First-principles data

Q: What does TM give for AuS (space group P21/c)?
A: The atomic volume is 20 Å³/atom.

Task: estimate the PBEsol+SOC result for MnAcTeO6 (space group P-31m) (remark: not the ground state).
Answer: maximum site-projected spin moment 2.804 μB and maximum absolute local orbital moment 0.030 μB